DFT results

When CsKRb2Mg4P4 (space group I4mm) is calculated with DFT-PBEsol, the electron effective mass m* is 0.18 mₑ.